When C16H32CuN14O6 (P-1) is calculated with r2SCAN+rVV10, the nearest neighbours (Cu–N) is 2.00 Å.
When TiTa5Nb4 (P4/mmm) is calculated with r2SCAN, the nearest neighbours (Ta–Nb) is 2.84 Å and the nearest neighbours (Ti–Ta) is 2.87 Å.